Calculated properties

Q: What does HSE give for the (111) surface plane of Mg<sub>8</sub>SiSn<sub>3</sub> (Pm-3m, cubic) (11.5 Å thick film)?
A: The electron affinity is 2.90 eV.

Q: What does HSE12s give for the (11-20) surface of ZnMoF6 (R-3) (13.0 Å film)?
A: The electron affinity is 6.00 eV.

Task: estimate the GGA-PBEsol result for the (100) surface plane of AlB<sub>2</sub>N<sub>2</sub>P (I-4m2, tetragonal) (8.9 Å thick film).
Answer: electron affinity 3.96 eV

Task: estimate the HSE result for the (100) surface of In2S3 (P21/m) (12.4 Å film).
Answer: electron affinity 5.62 eV

Q: What does N12-SX give for the (010) surface plane of silver indium telluride (Pna2<sub>1</sub>, orthorhombic) (4.5 Å thick film)?
A: The electron affinity is 3.21 eV.

Q: What does vdW-DF-cx give for the (010) surface plane of NaAuSe<sub>2</sub> (P2<sub>1</sub>/c, monoclinic) (8.4 Å thick film)?
A: The electron affinity is 4.32 eV.

Task: estimate the rVV10 result for a sheet of La2PbI2 (P-3m1) (2 layers).
Answer: electron affinity 4.23 eV

Q: What does HSE give for the (001) surface plane of Pb<sub>3</sub>SeTe<sub>2</sub> (Immm, orthorhombic) (20.1 Å thick film)?
A: The electron affinity is 4.24 eV.

Task: estimate the HSE result for the (100) surface plane of Pb<sub>4</sub>SnSe<sub>2</sub>Te<sub>3</sub> (Imm2, orthorhombic) (8.9 Å thick film).
Answer: electron affinity 3.63 eV

Q: What does r²SCAN give for the (010) surface plane of Mg<sub>2</sub>HgS<sub>3</sub> (Fdd2, orthorhombic) (6.1 Å thick film)?
A: The electron affinity is 3.60 eV.

Task: estimate the GGA-PBEsol result for the (11-20) surface of Y2CF2 (P-3m1) (9.1 Å film).
Answer: electron affinity 2.12 eV

Task: estimate the GGA-PBEsol result for the (100) surface plane of Tl<sub>2</sub>CdGeS<sub>4</sub> (I-42m, tetragonal) (11.5 Å thick film).
Answer: electron affinity 4.84 eV

Task: estimate the HSE12 result for a 2D slab of WMoS<sub>2</sub>Se<sub>2</sub> (Pmc2<sub>1</sub>, orthorhombic) (1-layer slab).
Answer: electron affinity 3.77 eV

Task: estimate the HSE result for the (101) surface plane of BaNiAuP (P4/nmm, tetragonal) (3.7 Å thick film) (remark: doubtful: this k-mesh is coarse for a metal).
Answer: electron affinity 3.95 eV

Task: estimate the GGA-PBEsol result for the (100) surface plane of ScBiO<sub>3</sub> (Pnma, orthorhombic) (11.7 Å thick film).
Answer: electron affinity 3.26 eV

Q: What does HISS give for a 2D slab of scandium iodide (R-3, rhombohedral) (N = 3 layers)?
A: The electron affinity is 3.56 eV.

Q: What does HSE give for the (110) surface plane of ScCrO<sub>4</sub> (I4<sub>1</sub>/amd, tetragonal) (9.5 Å thick film)?
A: The electron affinity is 4.61 eV.

Task: estimate the HISS result for the (010) surface plane of barite-type TlO<sub>4</sub>Cl (8.6 Å thick film).
Answer: electron affinity 2.36 eV

Task: estimate the HSE result for the (11-20) surface plane of KGdS<sub>2</sub> (R-3m, rhombohedral) (6.1 Å thick film).
Answer: electron affinity 2.20 eV

Task: estimate the r²SCAN result for the (100) surface plane of RbLiCl<sub>2</sub> (Cmcm, orthorhombic) (10.2 Å thick film).
Answer: electron affinity 1.12 eV

Task: estimate the HSE result for the (001) surface of Y2LuScO6 (P21/c) (8.6 Å film).
Answer: electron affinity 2.13 eV

Q: What does N12 give for the (100) surface of Tl2HgGeTe4 (I-42m) (4.2 Å film)?
A: The electron affinity is 4.09 eV.

Q: What does optB86b-vdW give for a 2D slab of InRhBr<sub>6</sub> (C2, monoclinic) (N = 2 layers)?
A: The electron affinity is 4.83 eV.

Q: What does HSEsol give for the (010) surface plane of MnZnF<sub>4</sub> (P2<sub>1</sub>/c, monoclinic) (9.6 Å thick film) (remark: not the ground state)?
A: The electron affinity is 4.00 eV.

Q: What does r²SCAN+D3(BJ) give for a sheet of WMoS3Se (Pmn21) (3 layers) (remark: doubtful)?
A: The electron affinity is 5.01 eV.

Q: What does GGA-PBEsol give for the (100) surface plane of Sr<sub>2</sub>CdSb<sub>2</sub> (Cmc2<sub>1</sub>, orthorhombic) (9.5 Å thick film)?
A: The electron affinity is 3.24 eV.

Q: What does sX-LDA give for the (100) surface plane of Cd<sub>2</sub>SeTe (P4/nmm, tetragonal) (8.3 Å thick film) (remark: doubtful: this k-mesh is coarse for a metal)?
A: The electron affinity is 4.04 eV.

Q: What does HSE06+D3 give for a 2D slab of YHBrI (P-3m1, trigonal) (N = 3 layers) (remark: doubtful)?
A: The electron affinity is 2.43 eV.

Task: estimate the HSE result for the (100) surface plane of barium cobaltite (Cmcm, orthorhombic) (11.4 Å thick film).
Answer: electron affinity 3.92 eV

Q: What does TASK give for the (100) surface plane of Fr<sub>2</sub>AsOF<sub>5</sub> (I4mm, tetragonal) (6.4 Å thick film)?
A: The electron affinity is 0.41 eV.

Q: What does GGA-PBEsol give for the (010) surface plane of Ag<sub>2</sub>GeTe<sub>3</sub> (Cmc2<sub>1</sub>, orthorhombic) (11.4 Å thick film)?
A: The electron affinity is 4.70 eV.

Q: What does WC give for the (100) tetragonal TaCaNO₂ surface (I4/mcm) (d_slab = 10.9 Å)?
A: The electron affinity is 3.21 eV.